Simulation summary

r2SCAN+rVV10//rev-vdW-DF2 gives the conversion of adsorbed CH$_{2}$CCHC and adsorbed oxygen into adsorbed CHCCHC and adsorbed OH on Ir(111) (remark: not checked against measurements) a reaction energy with each species adsorbed separately of 0.41 eV.